1. InGaAl4N6 (P3m1, #156): SevenNet-0 (machine-learned potential) lowest optical phonon at the zone centre (negative if imaginary) 72.06 cm⁻¹
2. GaScO3 (R-3c, #167), lattice fixed to that of InScO3: MACE-MPA-0 (machine-learned potential) lowest optical phonon at the zone centre (negative if imaginary) -25.98 cm⁻¹